First-principles data

compound  symmetry  method  longitudinal sound speed in the polycrystalline material [km/s]  transverse acoustic velocity v_T in polycrystalline form [km/s]  elastic-constant Debye temperature T_D [K]
W2Cr3Mo  Amm2  DFT (PBEsol)  5.998  3.159  442.0